Calculated properties

Within TPSS, SnC (P6_3mc, #186) (-1.6% uniaxial strain along [11-20]) is found to have a calculated direct gap Eg,dir of 0.653 eV. PoSe2 (C2/m, #12) was studied in r2SCAN+D3(BJ) (remark: doubtful), where its harmonic average of the effective mass of holes over crystal directions equals 0.184 mₑ. MnCo5Ga6 (Cmmm, #65) was studied in PET-OMat-S (machine-learned potential), where its V/N equals 12.1 A^3/atom. Within PBEsol, ordered Ba0.5Ca0.5Mn2As2 (Pm, #6) (-1% biaxial strain in the (001) plane) is found to have a near-Fermi-level density of states (DOS, window half-width ≈ 0.2 eV) of 0.708 states/eV per atom, a largest atomic spin magnetic moment of 2.767 Bohr magnetons, a strain energy of 1.077 meV/atom and a ⟨σ∥⟩ (tension positive) of -0.915 GPa. Within r2SCAN, ordered PbZnS0.5Se1.5 (R3m, #160) is found to have a harmonic average of the effective mass of holes over crystal directions of 0.588 mₑ. Pb2H4O2SSe (Pc, #7) was studied in mBEEF (remark: doubtful: it includes the strain energy of another functional's geometry), where its formation energy per atom equals -0.29 eV per atom. Co4Pd3Ni3 (P3m1, #156) (-2% uniaxial strain along [11-20]) was studied in r2SCAN, where its near-Fermi-level density of states (DOS, window half-width ≈ 0.2 eV) equals 0.991 states/eV per atom, its spin polarization near the Fermi level equals -70.37 % and its largest atomic spin magnetic moment equals 2.049 Bohr magnetons. Within HISS, MgCdCl2 (P63/mmc) (remark: doubtful: it includes the strain energy of another functional's geometry) is found to have a total energy with respect to the R-3m structure of -0.04 meV/atom. LaSiBi2 (P4/mmm, #123) (on the lattice of LaGeBi2) was studied in r2SCAN, where its G_VRH equals 20.32 GPa, its aggregate Young's modulus Y (VRH) equals 54.34 GPa, its C11 equals 80.78 GPa, its C12 equals 48.63 GPa, its C13 equals 46.02 GPa and its C33 equals 63.31 GPa. ordered Y2Hf0.5Zr1.5O7 (R-3m, #166) (-1.5% biaxial strain in the (0001) plane) was studied in PBE0@PBE, where its calculated direct gap Eg,dir equals 5.368 eV. C10H12Sb2O4 (P-1, #2) was studied in TASK, where its electron effective mass m* equals 1.57 mₑ. CoPt4Fe3 (I4/mmm, #139) was studied in r2SCAN (remark: not the ground state), where its largest atomic spin magnetic moment equals 3.364 Bohr magnetons.